At the PBEsol on r2SCAN geometries level, dissolved Sn in NiSi (Pnma) (rich limits set by the pure elements or spontaneous vacancies, ignoring other compounds) (remark: the same calculation in r2SCAN missed its lab check; this route is in doubt) shows an equilibrium activation energy of diffusion by Si vacancies, from its most stable site (Ni-rich) of 2.16 eV and an equilibrium activation energy of diffusion by Si vacancies, from its most stable site (Si-rich) of 3.34 eV.
According to PBEsol on r2SCAN geometries, solute Au atoms in tantalum silicide (TaSi2) (No. 180) (element-rich limits at μ_i = μ_i(pure element) or where a vacancy formation energy reaches zero, other compounds neglected) (remark: the same calculation in r2SCAN missed its lab check) has an equilibrium activation energy of diffusion by Si vacancies, from its most stable site (Ta-rich) of 2.30 eV and an equilibrium activation energy of diffusion by Si vacancies, from its most stable site (Si-rich) of 3.17 eV.
At the optB86b-vdW on r2SCAN geometries level, solute Zn atoms in titanium silicide (TiSi2) (No. 70) (element-rich limits at μ_i = μ_i(pure element) or where a vacancy formation energy reaches zero, other compounds neglected) (remark: the same calculation in r2SCAN missed its lab check) shows an equilibrium activation energy of diffusion by Si vacancies, from its most stable site (Ti-rich) of 2.34 eV and an equilibrium activation energy of diffusion by Si vacancies, from its most stable site (Si-rich) of 3.17 eV.
According to RPBE on r2SCAN geometries, dissolved Zn in MoSi2 (I4/mmm) (rich limits set by the pure elements or spontaneous vacancies, ignoring other compounds) (remark: the same calculation in r2SCAN missed its lab check; may not be converged with the cell's size; this route is in doubt) has an equilibrium activation energy of diffusion by Si vacancies, from its most stable site (Mo-rich) of 2.30 eV and an equilibrium activation energy of diffusion by Si vacancies, from its most stable site (Si-rich) of 2.99 eV.
According to RPBE on r2SCAN geometries, solute Li atoms in tungsten silicide (WSi2) (No. 139) (element-rich limits at μ_i = μ_i(pure element) or where a vacancy formation energy reaches zero, other compounds neglected) (remark: the same calculation in r2SCAN missed its lab check; may not be converged with the cell's size; this route is in doubt) has an equilibrium activation energy of diffusion by Si vacancies, from its most stable site (W-rich) of 2.15 eV and an equilibrium activation energy of diffusion by Si vacancies, from its most stable site (Si-rich) of 2.60 eV.